- monoclinic hafnium oxide in P2_1/c, O-site N paired with Hf-site Y: HSE06 hybrid DFT binding energy of the complex (EF at midgap, isolated defects minus complex) -0.42 eV, binding energy of the complex (EF at the CBM, isolated defects minus complex) -0.42 eV, binding energy of the complex (neutral defects, isolated defects minus complex) 1.59 eV